DFT results

Within r2SCAN+U, VZrF₆ in Fm-3m, no. 225 (remark: without LO-TO splitting) is found to have a highest Γ-point phonon frequency of 632 cm-1.

KZnAs in P63/mmc was studied in r2SCAN+rVV10 (remark: without LO-TO splitting), where its highest Γ-point phonon frequency equals 245 cm-1.